Computed values

Crystal, Functional, Interface energy E_int [J/m²]
Zr₃Cu₄Si₂ on top of AlP (110), DFT (r2SCAN), 0.75